At the transition-state theory on ωB97M-V//r2SCAN+rVV10 level, the reaction BCl3 → BCl2* + Cl* on a-SiO₂ in the dried state (surface concentration of free OH: 1.4/nm²) with Si sites that are strained and exposed (1.45 nm² cell, gas at 10 Pa) (remark: r2SCAN+rVV10 missed its lab check on sticking probabilities; one patch of a glass that a learned potential made; the product can fall back, so it assumes a further step that takes 1 s; the slab has a lower form) shows a log10 of net reaction events per site per second at 150 °C, disregarding competing reactions of 3.1, a log10 of net reaction events per site per second at 250 °C, disregarding competing reactions of 2.6, a log10 of net reaction events per site per second at 350 °C, disregarding competing reactions of 2.1 and a log10 of net reaction events per site per second at 450 °C, disregarding competing reactions of 0.8.